Simulation summary

According to r2SCANh, Tl_{Cd} in CdAl2SnO6 (space group R3, No. 146) (sublattice concentration 1/7) (remark: doubtful) has a total magnetization of the cell of 1 μ_B. At the r²SCAN level, C_{Al} in chalcopyrite silver aluminum telluride (sublattice concentration 1/8) shows a lattice constant a of 6.344 Å, a cell parameter along the c axis of 11.88 Å, an average distance from the impurity site to the 4 nearest atoms of 2.332 Å and a relative change in mean atomic volume of -2.778 %. According to GGA-PBEsol, CdPbAsSb (space group Cc, No. 9) has a density of states N(E) averaged over approximately EF ± 0.4 eV of 0.174 states/eV per atom. At the r²SCAN level, Bi_{Si} (site 8 of 8) in Si4CGe3 (space group Pmm2, No. 25) (12.5% Bi-doped) shows a density of states N(E) averaged over approximately EF ± 0.4 eV of 0.204 states/eV per atom.